At the r2SCAN meta-GGA level, an O atom (bonded to 1 In, 1 Ga and 2 Zn; 2.77 Å from the defect) at an O vacancy (charge 0; the missing O was bonded to 1 In and 2 Zn; nearest metals Zn at 1.4 Å, In at 1.7 Å, Zn at 1.8 Å, In at 3.2 Å and Zn at 3.5 Å) in a-InGaZnO4 (cooling rate 270 K/ps) (remark: such values missed their lab check; a learned potential made the glass; the structure isn't a minimum in HSE06) shows a quadrupole coupling C_Q of ¹⁷O of 2.65 MHz and a field-gradient asymmetry η of 0.85. At the LAK on r2SCAN geometries level, an O atom (of a hydroxyl; neighbours Zn at 1.97 Å (which has 4 O), Zn at 2.02 Å (4 O), In at 2.24 Å (6 O); H at 1.006 Å; 1.01 Å from the defect) at interstitial H (charge +1; as a hydroxyl; nearest metals Zn at 2.2 Å, Ga at 2.4 Å, Zn at 2.4 Å, In at 2.6 Å and In at 2.8 Å) in amorphous oxide with a metal composition of In:Ga:Zn = 2:1:1 (remark: such values missed their lab check; a learned potential made the glass) shows a quadrupole coupling C_Q of ¹⁷O of -4.10 MHz and a field-gradient asymmetry η of 0.49. At the HSE06 on r2SCAN geometries level, an O atom (bonded to 4 Zn; 3.64 Å from the defect) at an O vacancy holding one H (charge -1; as H on metal; the missing O was bonded to 1 Ga and 2 Zn; nearest metals Ga at 1.9 Å, Zn at 2.0 Å, Zn at 2.5 Å, Zn at 3.5 Å and Zn at 3.6 Å) in amorphous oxide with a metal composition of In:Ga:Zn = 1:1:4 (remark: such values missed their lab check; a learned potential made the glass; metals trap two of the electrons, and in HSE06 such forms are almost never as stable as charge +1; includes a lasting rearrangement of the glass) shows a quadrupole coupling C_Q of ¹⁷O of 2.93 MHz. At the LAK on r2SCAN geometries level, an O atom (bonded to 2 Ga and 1 Zn at 1.81 to 1.98 Å) in amorphous Ga-Zn oxide (Ga:Zn = 1:1) (defect-free, quenched sample 1) (remark: such values missed their lab check; a learned potential made the glass) shows a quadrupole coupling C_Q of ¹⁷O of 4.59 MHz. According to r2SCAN meta-GGA, an O atom (bonded to 1 In and 2 Ga; 2.67 Å from the defect) at interstitial H (charge -1; as H on metal; nearest metals Ga at 1.6 Å, In at 1.9 Å, Ga at 2.7 Å, In at 2.9 Å and Ga at 3.0 Å) in non-crystalline In-Ga oxide of metal composition In:Ga = 1:1 (remark: such values missed their lab check; a learned potential made the glass; usually not the lowest form at this charge) has a quadrupole coupling C_Q of ¹⁷O of 4.58 MHz and a field-gradient asymmetry η of 0.88. At the r2SCAN meta-GGA level, an O atom (bonded to 1 In and 3 Ga at 1.93 to 2.33 Å) in amorphous In-Ga oxide (In:Ga = 1:2) (defect-free, quenched sample 2) (remark: such values missed their lab check; a learned potential made the glass) shows a quadrupole coupling C_Q of ¹⁷O of 2.55 MHz and a field-gradient asymmetry η of 0.88. According to HSE06 on r2SCAN geometries, an O atom (of a hydroxyl; neighbours Ga at 1.96 Å (which has 5 O), In at 2.15 Å (6 O); H at 0.995 Å; 1.0 Å from the defect) at interstitial H (charge +1; as a hydroxyl; nearest metals Ga at 2.4 Å, Ga at 2.5 Å, In at 2.5 Å, Ga at 2.8 Å and Ga at 2.9 Å) in non-crystalline In-Ga oxide of metal composition In:Ga = 1:5 (remark: such values missed their lab check; a learned potential made the glass) has a quadrupole coupling C_Q of ¹⁷O of 5.44 MHz and a field-gradient asymmetry η of 0.69. At the HSE06 on r2SCAN geometries level, an O atom (bonded to 2 In and 3 Zn at 1.93 to 2.55 Å) in non-crystalline In-Zn oxide of metal composition In:Zn = 1:1 (non-defective cell, melt-quench realization 4) (remark: such values missed their lab check; a learned potential made the glass) shows a quadrupole coupling C_Q of ¹⁷O of -2.74 MHz. At the LAK on r2SCAN geometries level, an O atom (bonded to 2 In and 2 Zn; 3.20 Å from the defect) at interstitial H (charge +1; as a hydroxyl; nearest metals Zn at 2.2 Å, Zn at 2.5 Å, In at 2.6 Å, In at 2.8 Å and In at 2.8 Å) in amorphous oxide with a metal composition of In:Ga:Zn = 1:1:2 (remark: such values missed their lab check; a learned potential made the glass) shows a quadrupole coupling C_Q of ¹⁷O of -2.41 MHz. At the LAK on r2SCAN geometries level, an O atom (bonded to 3 In and 1 Ga at 1.94 to 2.55 Å) in amorphous oxide with a metal composition of In:Ga:Zn = 4:1:1 (non-defective cell, melt-quench realization 4) (remark: such values missed their lab check; a learned potential made the glass) shows a quadrupole coupling C_Q of ¹⁷O of 2.88 MHz. According to LAK on r2SCAN geometries, an O atom (bonded to 2 In and 1 Ga; to 1 In, 1 Ga and 1 Zn without the defect; 3.98 Å from the defect) at an O vacancy holding one H (charge -1; as H on metal; the missing O was bonded to 1 In, 1 Ga and 2 Zn; nearest metals Zn at 1.9 Å, Ga at 1.9 Å, Zn at 2.4 Å, In at 3.2 Å and Ga at 3.4 Å) in amorphous oxide with a metal composition of In:Ga:Zn = 3:1:2 (remark: such values missed their lab check; a learned potential made the glass; it may ionize in a larger cell; metals trap two of the electrons, and in HSE06 such forms are almost never as stable as charge +1) has a quadrupole coupling C_Q of ¹⁷O of 4.57 MHz. According to HSE06 on r2SCAN geometries, an O atom (bonded to 2 In and 1 Ga; 3.58 Å from the defect) at an O vacancy holding one H (charge +1; as H on metal; the missing O was bonded to 1 In and 2 Ga; nearest metals Ga at 2.1 Å, Ga at 2.5 Å, In at 3.1 Å, Ga at 3.2 Å and Ga at 3.6 Å) in non-crystalline In-Ga oxide of metal composition In:Ga = 2:1 (remark: such values missed their lab check; a learned potential made the glass) has a quadrupole coupling C_Q of ¹⁷O of 4.30 MHz. According to HSE06 on r2SCAN geometries, an O atom (bonded to 3 In; 3.35 Å from the defect) at an O vacancy holding two H (charge +2; as one H on metal and a hydroxyl; the missing O was bonded to 2 In and 2 Ga; nearest metals Ga at 2.0 Å, In at 2.2 Å, Ga at 2.2 Å, In at 2.7 Å and Ga at 3.4 Å) in non-crystalline In-Ga oxide of metal composition In:Ga = 3:1 (remark: such values missed their lab check; a learned potential made the glass) has a quadrupole coupling C_Q of ¹⁷O of 3.44 MHz. According to r2SCAN meta-GGA, an O atom (bonded to 4 In; 3.66 Å from the defect) at interstitial H (charge -1; as a hydroxyl; nearest metals In at 2.9 Å, In at 2.9 Å, In at 2.9 Å, In at 3.0 Å and In at 3.0 Å) in In2O3 (amorphous) (remark: such values missed their lab check; a learned potential made the glass; it may ionize in a larger cell; metals trap two of the electrons, and in HSE06 such forms are almost never as stable as charge +1; includes a lasting rearrangement of the glass) has a quadrupole coupling C_Q of ¹⁷O of -3.39 MHz and a field-gradient asymmetry η of 0.74. At the HSE06 on r2SCAN geometries level, an O atom (bonded to 2 In and 1 Ga; 3.35 Å from the defect) at an O vacancy (charge +2; the missing O was bonded to 4 In; nearest metals In at 2.3 Å, In at 2.3 Å, In at 2.6 Å, In at 2.6 Å and In at 3.3 Å) in amorphous oxide with a metal composition of In:Ga:Zn = 4:2:3 (remark: such values missed their lab check; a learned potential made the glass) shows a quadrupole coupling C_Q of ¹⁷O of 4.94 MHz. According to HSE06 on r2SCAN geometries, an O atom (bonded to 4 Ga; 3.65 Å from the defect) at an O vacancy (charge +2; the missing O was bonded to 3 Ga; nearest metals Ga at 2.1 Å, Ga at 2.4 Å, Ga at 3.0 Å, Ga at 3.2 Å and Ga at 3.5 Å) in Ga2O3 (amorphous) (remark: such values missed their lab check; a learned potential made the glass; the structure isn't a minimum in HSE06; includes a lasting rearrangement of the glass) has a quadrupole coupling C_Q of ¹⁷O of 2.13 MHz.